TaNi7 (P-6m2); PBEsol; bulk modulus B_0: 236 GPa
Zr2C (P-3m1); PBEsol; bulk modulus B_0: 120 GPa
Hf₂TiO (#9); HSE06; bulk modulus B_0: 160 GPa
KRuO₃ (#221); HSE06; bulk modulus B_0: 202 GPa
LaKSeTe (#160), with the lattice vectors of LaTlSeTe; PBEsol; bulk modulus B_0: 35 GPa
RbCaLuF₆ (#174); r2SCAN; bulk modulus B_0: 81 GPa
Sr₃PbS₄ (#123); PET-OMat-S+D3(BJ) (machine-learned potential); bulk modulus B_0: 53 GPa
BiScCl6 (R-3); PET-OMat-S+D3(BJ) (machine-learned potential); bulk modulus B_0: 27 GPa